α-cristobalite SiO2(101) surface with 4.9 single silanol groups per nm², band of the O-H stretch of weakly hydrogen-bonded OH bonded to Si (2 modes per cell) at the reacting site before the step Zn-O-H* + HfCl4 → Zn-O-HfCl3* + HCl (earlier: ZnMe2 binds at O-H and loses Me as CH4, then H2O replaces the grafted group's Me with OH, releasing CH4), lateral cell size 1.6 nm²; rev-vdW-DF2 (remark: such values missed their lab check in r2SCAN+rVV10); harmonic vibrational frequency (intensity-weighted average) 3534 1/cm